According to r2SCAN+rVV10, InAlP2 (P-4m2) has a density ρ of 3.71 g cm⁻³, a ΔE vs. competing phases of 19 meV/atom and an atomization energy per atom of 3.89 eV/atom. According to DFT (r2SCAN), Cu4BeZn3 (P4/mmm) has a density ρ of 8.14 g cm⁻³, a ΔE vs. competing phases of 7 meV/atom, an atomization energy per atom of 3.07 eV/atom and a DOS at the Fermi level of 0.23 per eV per atom. According to DFT (r2SCAN), InGa3Al3 (I4mm) has a density ρ of 5.23 g cm⁻³, a ΔE vs. competing phases of 97 meV/atom and a DOS at the Fermi level of 0.40 per eV per atom. According to DFT (r2SCAN), Mo3Tc2Si3 (P63/mcm) has a density ρ of 8.45 g cm⁻³, a ΔE vs. competing phases of 72 meV/atom, an atomization energy per atom of 5.78 eV/atom and a DOS at the Fermi level of 0.82 per eV per atom. According to DFT (r2SCAN), ScPtBi (F-43m) has a density ρ of 10.92 g cm⁻³, a ΔE vs. competing phases of -166 meV/atom, an atomization energy per atom of 5.05 eV/atom and a DOS at the Fermi level of 0.01 per eV per atom. At the r2SCAN+rVV10 level, YBiZrO5 (R3m) shows a density ρ of 7.32 g cm⁻³, a ΔE vs. competing phases of 122 meV/atom and an atomization energy per atom of 6.34 eV/atom. At the DFT (r2SCAN) level, BaCaMgTe3 (Pnma) shows a density ρ of 4.61 g cm⁻³, a ΔE vs. competing phases of 57 meV/atom and an atomization energy per atom of 3.75 eV/atom. At the DFT (r2SCAN) level, Ba3AuSn33 (R3m) shows a density ρ of 5.30 g cm⁻³, an atomization energy per atom of 3.30 eV/atom and a DOS at the Fermi level of 0.25 per eV per atom. According to DFT (r2SCAN), SrSn2As2 (R-3m) has a density ρ of 5.62 g cm⁻³, a ΔE vs. competing phases of -22 meV/atom, an atomization energy per atom of 3.43 eV/atom and a DOS at the Fermi level of 0.012 per eV per atom. At the DFT (r2SCAN) level, Mn4CoNi3 (Im-3m) shows a density ρ of 7.70 g cm⁻³, a ΔE vs. competing phases of -8 meV/atom, an atomization energy per atom of 4.24 eV/atom and a DOS at the Fermi level of 0.17 per eV per atom. At the r2SCAN+U level, Fe2VF6 (P42/mnm) shows a density ρ of 4.13 g cm⁻³ and a ΔE vs. competing phases of 2 meV/atom. According to DFT (r2SCAN), SrHo2PtO5 (P4/mbm) has a density ρ of 9.57 g cm⁻³. At the DFT (r2SCAN) level, CuIn3S4 (R3m) shows a density ρ of 5.14 g cm⁻³, a ΔE vs. competing phases of 98 meV/atom and an atomization energy per atom of 3.43 eV/atom. At the DFT (r2SCAN) level, AgCdIn2 (P4/mmm) shows a density ρ of 8.46 g cm⁻³, a ΔE vs. competing phases of 85 meV/atom, an atomization energy per atom of 2.15 eV/atom and a DOS at the Fermi level of 0.32 per eV per atom. At the DFT (r2SCAN) level, YBeSi (I41md) shows a density ρ of 3.98 g cm⁻³, a ΔE vs. competing phases of 24 meV/atom, an atomization energy per atom of 4.88 eV/atom and a DOS at the Fermi level of 0.39 per eV per atom. At the DFT (r2SCAN) level, Li2Th2Si3 (Cmcm) shows a density ρ of 6.75 g cm⁻³, a ΔE vs. competing phases of -5 meV/atom, an atomization energy per atom of 4.74 eV/atom and a DOS at the Fermi level of 0.50 per eV per atom. According to r2SCAN+rVV10, Zn2CoS3 (I-4m2) has a density ρ of 4.20 g cm⁻³, a ΔE vs. competing phases of 12 meV/atom and an atomization energy per atom of 3.73 eV/atom. According to r2SCAN+U, Cu2PuO4 (I41/a) has a density ρ of 9.17 g cm⁻³ and a ΔE vs. competing phases of 85 meV/atom. According to DFT (r2SCAN), rhodium(III) oxide(II) has a density ρ of 8.31 g cm⁻³, a ΔE vs. competing phases of -33 meV/atom and an atomization energy per atom of 4.77 eV/atom. When it is measured, the density is 8.28 g/cm³ (high-pressure orthorhombic, directly measured density). At the DFT (r2SCAN) level, AuInO2 (R-3m) shows a density ρ of 9.68 g cm⁻³ and an atomization energy per atom of 4.05 eV/atom. At the r2SCAN+D4 level, Bi3Po2Te2 (R-3m) shows a density ρ of 8.68 g cm⁻³, a ΔE vs. competing phases of 48 meV/atom and a DOS at the Fermi level of 0.49 per eV per atom. At the DFT (r2SCAN) level, zinc hydride (P42/mnm) shows a density ρ of 4.40 g cm⁻³, a ΔE vs. competing phases of 168 meV/atom and an atomization energy per atom of 1.88 eV/atom. At the DFT (r2SCAN) level, LiAgGa2S4 (Pmn21) shows a density ρ of 3.83 g cm⁻³, a ΔE vs. competing phases of 13 meV/atom and an atomization energy per atom of 3.64 eV/atom. At the DFT (r2SCAN) level, vanadium nitride (P63/mmc) shows a density ρ of 6.11 g cm⁻³, a ΔE vs. competing phases of 112 meV/atom, an atomization energy per atom of 5.97 eV/atom and a DOS at the Fermi level of 0.34 per eV per atom. Experimentally, VN (cubic, Fm-3m) has a cohesive energy of 6.24 eV per atom (atomization enthalpy at 298 K, thermochemical cycle). Experimentally, VN (face-centred cubic, Fm-3m) has a density of 6.13 g/cm³.